Calculated properties

## Sr2LuBiO6 (P21/c)
MACE-MPA-0 (machine-learned potential) results
formation energy: -2.64 eV per atom

## monoclinic Ga₂S₃ (Cc)
HSE06 results
formation energy: -0.77 eV per atom
expt.: formation enthalpy = -122.8 kcal/mol, or -1.065 eV/atom (298 K)